DFT results

formula  system  theory  remark  electric quadrupole interaction constant C_Q(⁶⁷Zn) [MHz]
InGaZnO4 in a low-density amorphous state at 5.24 g/cm³  Zn atom (bonded to 4 O; 2.72 Å from the defect) at an O vacancy holding one H (charge -1; as H on metal; the missing O was bonded to 1 In, 1 Ga and 1 Zn; nearest metals Zn at 1.5 Å, Ga at 1.9 Å, In at 2.2 Å, Zn at 2.7 Å and In at 3.1 Å)  LAK on r2SCAN geometries  such values missed their lab check; a learned potential made the glass; metals trap two of the electrons, and in HSE06 such forms are almost never as stable as charge +1  20.7